Computed values

Pd2 Sc3 Zr1 in P4/mmm, (110)-oriented surface, 9.3 Å film; DFT (r2SCAN); mean nearest-neighbour distance 2.794 Å; separation of the film's two opposite outermost atomic planes 7.073 Å; smallest interatomic separation 2.693 Å
hexagonal cadmium telluride, substitutional zinc impurity at the cadmium site, 1 in 18; DFT (PBEsol); substitution energy E_sub 0.0 eV
Mg3N2 in Ia-3, Sn substituting for Mg, 1 in 24; PET-OMat-S (machine-learned potential); substitution energy E_sub 3.2 eV
Al6 Co2 Ni3 Ru1 in P2/m; BLYP; mean density of states in a window of roughly ±0.4 eV centred on E_F 0.421 states/eV per atom; spin polarisation in the vicinity of the Fermi level 4.25 %; maximum local spin moment 0.282 Bohr magnetons
Cu5AgSn2Sb2 in Pm; hybrid DFT (HSE06); mean density of states in a window of roughly ±0.4 eV centred on E_F 0.315 states/eV per atom; energy of mixing ΔE_mix (reference states: Ag3SnSb and Cu3SnSb, both in space group P21/m) 17.68 meV per atom
Bi11 Ge3 Se1 Te21 in P31m; DFT (LDA) (remark: doubtful: the moment doesn't fit the electron count, so bands are partly filled on this k-mesh); maximum local spin moment 0.077 Bohr magnetons
Al1 Ca1 Mg1 Pt2, (100) thin film, about 10 Å thick, with In for the outermost Al; DFT (PBEsol) (remark: doubtful); mean density of states in a window of roughly ±0.2 eV centred on E_F 0.402 states/eV per atom
LaNiSi2 in R-3m; TM (remark: doubtful: it includes the strain energy of another functional's geometry); ΔH_f -0.9 eV per atom